Calculations on Pd2PuSi2(100) surface in No. 139 (4.0 Å film) with PBEsol+SOC (remark: not the ground state) yield a net moment of 0.98 μB per atom.
With GGA-PBEsol, we obtain for Br6K2Ru in No. 12 a net moment of 0.22 μB per atom.
With optB86b-vdW+SOC, we obtain for CmAs(001) surface in No. 225 (11.6 Å film) a net moment of 3.29 μB per atom.
Calculations on the (110) surface of TiFeCoSn in F-43m (8.5 Å film) with r2SCAN+rVV10 (remark: doubtful) yield a net moment of 0.75 μB per atom.